First-principles data

At the transition-state theory on HSE06-D3(BJ)//r2SCAN+rVV10 level, aniline adsorbed on α-cristobalite SiO2(101) with 4.9 single silanols per nm² (1.63 nm² cell) (remark: not checked against measurements) shows an E_a(molecular desorption, 250 °C) in the Arrhenius rate law of 0.80 eV, a common logarithm of k_des in s⁻¹ for the molecularly adsorbed species leaving intact at 150 °C of 7.8, a common logarithm of k_des in s⁻¹ for the molecularly adsorbed species leaving intact at 250 °C of 9.7, a common logarithm of k_des in s⁻¹ for the molecularly adsorbed species leaving intact at 350 °C of 10.9 and a common logarithm of k_des in s⁻¹ for the molecularly adsorbed species leaving intact at 450 °C of 11.8.